Computed values

amorphous InGaZnO4 (a-InGaZnO4), O atom (neighbours In at 2.09 Å (which has 5 O), In at 2.10 Å (5 O), In at 2.14 Å (5 O); 2.63 Å from the defect) at an O vacancy (charge +2; the missing O was bonded to 2 In and 2 Zn; nearest metals Zn at 2.2 Å, In at 2.4 Å, In at 2.4 Å, Ga at 3.0 Å and Zn at 3.5 Å), broadening width 1 eV, energies corrected to reproduce the experimental peak in ZnO; r2SCAN with a full core hole (remark: not checked against measurements; a learned potential made the glass; includes a lasting rearrangement of the glass); O K-edge σ_abs at peak 1 of 4 0.98 Mb; O K-edge XAS intensity at the top of peak 2 of 4 (as a cross section) 0.60 Mb; maximum cross-section of the 3rd of 4 peaks in the O K-edge absorption spectrum 0.61 Mb; absolute height of the 4th of 4 oxygen K-edge XAS peaks 0.49 Mb
SiOCH model surface of methylated a-SiO2 (2.8 Si-CH3/nm², 1.4 OH/nm²), reaction Ru(dmbd)(CO)3 → Ru(dmbd)(CO)2* + CO (Ru(dmbd)(CO)3 = tricarbonyl(2,3-dimethylbutadiene)ruthenium) at a full inhibitor layer of acetic acid (bound by AcOH + OH* → C2H3O2* + H2O; 0.7 per nm²), slab cell with a surface area of 1.45 nm²; HSE06-D3(BJ)//r2SCAN+rVV10 (remark: not checked against measurements; an unconfirmed saddle; one patch of a glass that a learned potential made; the slab may have a lower form); transition-state energy referenced to the reactants at infinite separation 1.04 eV; energy barrier with respect to the adsorbed state 1.72 eV; E_TS(inhibited) − E_TS(uninhibited), each at its best site 0.09 eV